1. HfO₂(-111) (monoclinic, hydroxylated, 2.3 terminal OH nm⁻² + 2.3 bridging OH nm⁻²), C atom (bonded to O and Co; one of 6 alike) of intact adsorbed dicobalt hexacarbonyl tert-butylacetylene, adsorbate coverage of 0.76 per nm²: r²SCAN on r²SCAN+rVV10 geometries (remark: less sure, as electrons probably drifted into a level that the hole pulls down) final-state partial charge on C from Bader analysis, including the charge of the core hole 0.45 e, extra electrons in the adsorbate's Bader volumes with the core hole relative to the ground state (overestimate of charge transfer) 0.12